{"compound": "the gas-phase ion-pair formation e⁻ + CrI → Cr⁺ + I⁻ + e⁻", "method": "B2GP-PLYP-D3(BJ)//ωB97X-D3(BJ)", "remark": "not checked against measurements", "thermochemical threshold energy at 0 K [eV]": 6.57}
{"compound": "Cl⁻ formation from gaseous SiCl2(OSiH3) by electron-induced ion-pair dissociation, leaving SiCl(OSiH3)⁺", "method": "B2GP-PLYP-D3(BJ)//ωB97X-D3(BJ)", "remark": "not checked against measurements", "thermochemical threshold energy at 0 K [eV]": 8.24}
{"compound": "the gas-phase dissociative ionization e⁻ + H2SO4 → SO2(OH)⁺ + OH + 2 e⁻", "system": "parent molecule: sulfuric acid", "method": "B2GP-PLYP-D3(BJ)//ωB97X-D3(BJ)", "remark": "not checked against measurements", "thermochemical threshold energy at 0 K [eV]": 13.29}
{"compound": "gas-phase ion-pair formation e⁻ + Zr(MeCp) → Zr⁺ + MeCp⁻ + e⁻", "method": "r2SCAN-D4//ωB97X-D3(BJ)", "remark": "not checked against measurements; a ground state's spin is unsure; an atom's spin-orbit lowering may be too small", "thermochemical threshold energy at 0 K [eV]": 9.05}